With RPBE, we obtain for W diffusion along the (20-21)[1-210] symmetric tilt grain boundary in hcp Ru (remark: the same calculation in r2SCAN missed its lab check) an excess energy of W on a substitutional site over the most favorable W configuration there of 0.00 eV and an excess energy of the W_Ru–V_Ru defect complex over the most favorable W state there of 1.73 eV.